{"formula": "Cl", "sg": "Pbca", "case": "at 4 GPa", "xc": "rVV10", "remark": "doubtful: it relaxed to a cell whose proportions differ from the given one's by over 8%", "computed E_g^dir [eV]": 1.348}
{"formula": "CdGaBiTe", "sg": "R3m", "xc": "optB88-vdW", "volume per atom [Å^3/atom]": 35.1}
{"formula": "Ca2RuPtO6", "sg": "C2/m", "xc": "DFT-r2SCAN", "density [g/cm3]": 6.900, "mean nearest-neighbour (NN) spacing [Å]": 2.074, "unit cell dimension a [Å]": 9.913, "lattice parameter b [Å]": 3.121, "lattice parameter c [Å]": 7.348, "conventional unit-cell parameter β [°]": 90.11}
{"formula": "AuSi4P2", "sg": "C2/m", "xc": "DFT-PBEsol", "volume per atom [Å^3/atom]": 17.4}
{"formula": "Ba2CaRuO6", "sg": "I4/m", "xc": "DFT-r2SCAN", "remark": "not the ground state", "E_form [eV atom⁻¹]": -2.47}
{"formula": "TiNbGe2Si2", "sg": "C2", "case": "-2.4% uniaxial strain along [010], other dimensions held", "xc": "DFT-r2SCAN", "mean nearest-neighbour (NN) spacing [Å]": 2.579, "shortest Ti–X distance (X in the first shell) [Å]": 2.601, "longest center-to-vertex distance in the Ti coordination polyhedron [Å]": 3.270}
{"formula": "Nb8Co4SnSb3", "sg": "Cm", "xc": "DFT-r2SCAN", "volume per atom [Å^3/atom]": 17.6}
{"formula": "Ca2RuIrO6", "sg": "C2/m", "xc": "DFT-r2SCAN", "remark": "doubtful: the run may have ended in a false, metastable or unconverged electronic or spin state", "density of states N(E) averaged over approximately E_F ± 0.2 eV [states/eV per atom]": 0.437, "spin polarisation in the vicinity of the Fermi level [%]": -15.07, "maximum local spin moment [Bohr magnetons]": 1.408}
{"formula": "ordered Ba0.5Sr0.5PbS2", "sg": "P2/m", "xc": "DFT-PBEsol", "G_VRH [GPa]": 29.13, "Young's modulus E in the Hill approximation [GPa]": 74.19, "Poisson's ratio (Hill)": 0.274, "aggregate compressional wave velocity V_P [km/s]": 4.019, "S-wave velocity of the polycrystalline material [km/s]": 2.244}
{"formula": "Pd5Ni", "sg": "P-62m", "xc": "DFT-r2SCAN", "magnetic moment per atom [Bohr magnetons per atom]": 0.46}
{"formula": "TiMo2Si3Ge3", "sg": "C2", "xc": "MS2", "density of states N(E) averaged over approximately E_F ± 0.2 eV [states/eV per atom]": 0.364}
{"formula": "Cd3Y2O6", "sg": "R3m", "xc": "MACE-MPA-0 (machine-learned potential)", "remark": "without LO-TO splitting", "highest-frequency Γ mode without LO–TO splitting [1/cm]": 549}
{"formula": "BaPbTiSe4", "sg": "P21/m", "xc": "DFT-PBEsol", "remark": "doubtful", "harmonic average of the effective mass of holes over crystal directions [m0]": 0.960}
{"formula": "Y3Co7Pt2", "sg": "R-3m", "xc": "DFT-PBEsol", "second-order elastic constant C13 [GPa]": 104.0, "second-order elastic constant C33 [GPa]": 245.3, "second-order elastic constant C44 [GPa]": 37.12, "maximum local spin moment [Bohr magnetons]": 1.331, "Poisson's ratio (Hill)": 0.360, "aggregate compressional wave velocity V_P [km/s]": 4.692}
{"formula": "ordered Ga0.5Al0.5As0.5Sb0.5", "sg": "Pmc2_1", "xc": "SCAN", "remark": "doubtful: it includes the strain energy of another functional's geometry", "E_form [eV atom⁻¹]": -0.29}
{"formula": "D024 HfPd3", "sg": "P6_3/mmc", "xc": "DFT-r2SCAN", "density of states N(E) averaged over approximately E_F ± 0.4 eV [states/eV per atom]": 0.149}
{"formula": "CrTe5", "sg": "Cmcm", "xc": "rVV10", "volume per atom [Å^3/atom]": 31.9}
{"formula": "V4CoNi3Si4", "sg": "Pmm2", "case": "at 8 GPa", "xc": "DFT-r2SCAN", "longest center-to-vertex distance in the V coordination polyhedron [Å]": 2.948, "dilatation ΔV/V [%]": -3.878}
{"formula": "BaCa2Cu2Si2", "sg": "R-3m", "xc": "DFT-PBEsol", "E_form [eV atom⁻¹]": -0.34}
{"formula": "Sr3WO6", "sg": "C2/m", "xc": "DFT-HSE06", "electron effective mass [m0]": 0.95}
{"formula": "SrPd2In", "sg": "Pmmn", "xc": "WC", "density of states N(E) averaged over approximately E_F ± 0.2 eV [states/eV per atom]": 0.365}
{"formula": "SnGe8Si3", "sg": "P3m1", "xc": "MACE-MPA-0 (machine-learned potential)", "volume per atom [Å^3/atom]": 23.6}
{"formula": "Mo2Ru7Co", "sg": "P3m1", "xc": "DFT-r2SCAN", "unit cell dimension a [Å]": 2.712, "lattice parameter c [Å]": 21.48, "density [g/cm3]": 11.63, "mean nearest-neighbour (NN) spacing [Å]": 2.633}
{"formula": "Co2AlSi", "sg": "Fm-3m", "case": "spins ferromagnetic", "xc": "HSEsol", "computed band-gap energy [eV]": 0.00}